Simulation summary

According to learned potential, on a structure that it relaxed and DFT didn't, the (010) surface of TbNiCd (space group Cmcm) has a H adsorption energy from a machine-learned potential (structure relaxed with the same potential) of -0.18 eV, an energy of adsorption of CH3 from a machine-learning force field (MLFF) at the MLFF-relaxed geometry of 1.10 eV and an adsorption energy difference E_ads(H) − E_ads(CH3) from MLIP relaxations of -1.28 eV.
At the learned potential, on a structure that it relaxed and DFT didn't level, a (11-21) slab of hexagonal TmCuIn (space group P-62m) shows a H adsorption energy from a machine-learned potential (structure relaxed with the same potential) of -0.81 eV, a N adsorption energy from a machine-learned potential (structure relaxed with the same potential) of -1.79 eV and an E_ads(H) − E_ads(N) (MLIP relaxation and energies) of 0.97 eV.
According to PET-MAD, on a structure that it relaxed and DFT didn't, a (101) slab of orthorhombic AcPd2Al (space group Pnma) has a H adsorption energy from a machine-learned potential (structure relaxed with the same potential) of -0.68 eV, a N adsorption energy from a machine-learned potential (structure relaxed with the same potential) of -1.07 eV and an E_ads(H) − E_ads(N) (MLIP relaxation and energies) of 0.39 eV.
According to learned potential, on a structure that it relaxed and DFT didn't, a (010) slab of orthorhombic RhGa3 (space group Cmcm) has a H adsorption energy from a machine-learned potential (structure relaxed with the same potential) of -0.25 eV, an O adsorption energy from a machine-learned potential (structure relaxed with the same potential) of 0.09 eV and an E_ads(H) − E_ads(O) (MLIP relaxation and energies) of -0.33 eV.
At the learned potential, on a structure that it relaxed and DFT didn't level, a (11-21) slab of hexagonal TmNiIn (space group P-62m) shows a H adsorption energy from a machine-learned potential (structure relaxed with the same potential) of -0.80 eV, a N adsorption energy from a machine-learned potential (structure relaxed with the same potential) of -1.14 eV and an E_ads(H) − E_ads(N) (MLIP relaxation and energies) of 0.34 eV.
At the PET-MAD, on a structure that it relaxed and DFT didn't level, the (001) surface of Pa2NiGa4Sb2 (space group I4/mmm) shows a H adsorption energy from a machine-learned potential (structure relaxed with the same potential) of 0.21 eV, an energy of adsorption of CO from a machine-learning force field (MLFF) at the MLFF-relaxed geometry of -1.34 eV and an adsorption energy difference E_ads(H) − E_ads(CO) from MLIP relaxations of 1.55 eV.
At the PET-MAD, on a structure that it relaxed and DFT didn't level, a (100) slab of orthorhombic Re2RuOs2 (space group Ama2) shows a H adsorption energy from a machine-learned potential (structure relaxed with the same potential) of -0.64 eV, a N adsorption energy from a machine-learned potential (structure relaxed with the same potential) of -1.37 eV and an E_ads(H) − E_ads(N) (MLIP relaxation and energies) of 0.73 eV.
According to PET-MAD, on a structure that it relaxed and DFT didn't, a (0001) slab of hexagonal ZrAuGa (space group P-6m2) has a H adsorption energy from a machine-learned potential (structure relaxed with the same potential) of -0.39 eV.
According to learned potential, on a structure that it relaxed and DFT didn't, a (011) slab of orthorhombic V2RhIr (space group Amm2) has a H adsorption energy from a machine-learned potential (structure relaxed with the same potential) of -0.71 eV, a N adsorption energy from a machine-learned potential (structure relaxed with the same potential) of -1.70 eV and an E_ads(H) − E_ads(N) (MLIP relaxation and energies) of 0.99 eV.
According to PET-MAD, on a structure that it relaxed and DFT didn't, a (01-12) slab of trigonal Hf2NbN3 (space group P-3m1) has a H adsorption energy from a machine-learned potential (structure relaxed with the same potential) of -0.24 eV.
According to learned potential, on a structure that it relaxed and DFT didn't, the (100) surface of GdNiSb (space group F-43m) has a H adsorption energy from a machine-learned potential (structure relaxed with the same potential) of -0.27 eV, a N adsorption energy from a machine-learned potential (structure relaxed with the same potential) of 0.54 eV and an E_ads(H) − E_ads(N) (MLIP relaxation and energies) of -0.81 eV.
According to learned potential, on a structure that it relaxed and DFT didn't, the (010) surface of Ni4SiP (space group Pmc21) has a H adsorption energy from a machine-learned potential (structure relaxed with the same potential) of -0.49 eV.
At the learned potential, on a structure that it relaxed and DFT didn't level, a (0001) slab of hexagonal YPtAs (space group P63/mmc) shows a H adsorption energy from a machine-learned potential (structure relaxed with the same potential) of -0.86 eV.
According to learned potential, on a structure that it relaxed and DFT didn't, a (112) slab of orthorhombic PtGa3 (space group Cmcm) has a H adsorption energy from a machine-learned potential (structure relaxed with the same potential) of -0.10 eV, an O adsorption energy from a machine-learned potential (structure relaxed with the same potential) of -0.63 eV and an E_ads(H) − E_ads(O) (MLIP relaxation and energies) of 0.53 eV.
According to learned potential, on a structure that it relaxed and DFT didn't, a (021) slab of orthorhombic HfGe2 (space group Cmcm) has a H adsorption energy from a machine-learned potential (structure relaxed with the same potential) of -0.09 eV, an energy of adsorption of OH from a machine-learning force field (MLFF) at the MLFF-relaxed geometry of -1.17 eV and an adsorption energy difference E_ads(H) − E_ads(OH) from MLIP relaxations of 1.08 eV.
At the learned potential, on a structure that it relaxed and DFT didn't level, a (110) slab of cubic Ru2GaGe (space group Fm-3m) shows a H adsorption energy from a machine-learned potential (structure relaxed with the same potential) of -0.30 eV, an energy of adsorption of CH3 from a machine-learning force field (MLFF) at the MLFF-relaxed geometry of 0.76 eV and an adsorption energy difference E_ads(H) − E_ads(CH3) from MLIP relaxations of -1.06 eV.
At the learned potential, on a structure that it relaxed and DFT didn't level, the (001) surface of Nd2Ni2Ga (space group Immm) shows a H adsorption energy from a machine-learned potential (structure relaxed with the same potential) of -0.45 eV, an energy of adsorption of CH3 from a machine-learning force field (MLFF) at the MLFF-relaxed geometry of 0.13 eV and an adsorption energy difference E_ads(H) − E_ads(CH3) from MLIP relaxations of -0.58 eV.
According to learned potential, on a structure that it relaxed and DFT didn't, the (131) surface of TbNiGe3 (space group Cmmm) has a H adsorption energy from a machine-learned potential (structure relaxed with the same potential) of -0.15 eV, an energy of adsorption of CH3 from a machine-learning force field (MLFF) at the MLFF-relaxed geometry of 0.48 eV and an adsorption energy difference E_ads(H) − E_ads(CH3) from MLIP relaxations of -0.62 eV.
At the PET-MAD, on a structure that it relaxed and DFT didn't level, a (13-1) slab of monoclinic Pt3B (space group C2/m) shows a H adsorption energy from a machine-learned potential (structure relaxed with the same potential) of -0.50 eV, a S adsorption energy from a machine-learned potential (structure relaxed with the same potential) of -1.23 eV and an E_ads(H) − E_ads(S) (MLIP relaxation and energies) of 0.73 eV.
At the learned potential, on a structure that it relaxed and DFT didn't level, a (010) slab of orthorhombic RhCu2Be2 (space group Cmmm) shows a H adsorption energy from a machine-learned potential (structure relaxed with the same potential) of -0.66 eV, a N adsorption energy from a machine-learned potential (structure relaxed with the same potential) of -1.31 eV and an E_ads(H) − E_ads(N) (MLIP relaxation and energies) of 0.65 eV.
At the learned potential, on a structure that it relaxed and DFT didn't level, the (116) surface of TiGa2 (space group I41/amd) shows a H adsorption energy from a machine-learned potential (structure relaxed with the same potential) of -0.41 eV, a N adsorption energy from a machine-learned potential (structure relaxed with the same potential) of -1.13 eV and an E_ads(H) − E_ads(N) (MLIP relaxation and energies) of 0.72 eV.
According to PET-MAD, on a structure that it relaxed and DFT didn't, the (101) surface of ZrRhSi (space group Pnma) has a H adsorption energy from a machine-learned potential (structure relaxed with the same potential) of -1.01 eV, an energy of adsorption of CO from a machine-learning force field (MLFF) at the MLFF-relaxed geometry of -2.37 eV and an adsorption energy difference E_ads(H) − E_ads(CO) from MLIP relaxations of 1.36 eV.
According to learned potential, on a structure that it relaxed and DFT didn't, the (112) surface of VCoNi2 (space group I4/mmm) has a H adsorption energy from a machine-learned potential (structure relaxed with the same potential) of -0.70 eV, a N adsorption energy from a machine-learned potential (structure relaxed with the same potential) of -0.63 eV and an E_ads(H) − E_ads(N) (MLIP relaxation and energies) of -0.06 eV.
According to learned potential, on a structure that it relaxed and DFT didn't, a (0001) slab of hexagonal Pt2HfAl (space group P63/mmc) has a H adsorption energy from a machine-learned potential (structure relaxed with the same potential) of -0.64 eV, a C adsorption energy from a machine-learned potential (structure relaxed with the same potential) of 1.33 eV and an energy of adsorption of CH3 from a machine-learning force field (MLFF) at the MLFF-relaxed geometry of -0.39 eV.